1. BeSiN2 (beryllium silicon nitride) [Pmn2_1]: PET-MAD-S 1.6 (machine-learned potential) energy relative to the Pna21 order 137.3 meV/atom